Computed values

DFT-r2SCAN predicts that Cl on the S site (Cl_S) in zinc-blende ZnS (charge +1, atom: Zn with 3 S at 2.28 to 2.29 Å and 1 Cl at 2.57 Å, 2.6 Å from the defect) has a net Bader charge on Zn in the ground state of 0.96 e and a shift in the QTAIM atomic charge of Zn from its value in the defect-free crystal of 0.02 e.